According to r2SCAN+rVV10 with HSE06 band edges, PrB6(111) [Pm-3m] on a Si(111) [Fd-3m] substrate (remark: this method failed a lab check: a barrier's change between two metals on one substrate; 4f levels left out) has an n-type Schottky barrier of 0.49 eV and a p-type Schottky barrier of 0.63 eV.

At the r2SCAN+rVV10 with HSE06 band edges level, Pd13Te3(100) [Fd-3m] on a KO(010) [Cmce] substrate (remark: this method failed a lab check: a barrier's change between two metals on one substrate) shows an n-type Schottky barrier of 2.68 eV and a p-type Schottky barrier of 1.56 eV.

At the r2SCAN+rVV10 with HSE06 band edges level, Fm-3m Pd(100) on Pnma SrZrO3(101) (remark: this method failed a lab check: a barrier's change between two metals on one substrate) shows an n-type Schottky barrier of 2.60 eV and a p-type Schottky barrier of 2.71 eV.

At the r2SCAN with HSE06 band edges level, LaGe deposited on diamond(100) (remark: this method failed its lab check) shows an n-type Schottky barrier of 4.61 eV and a p-type Schottky barrier of 0.69 eV.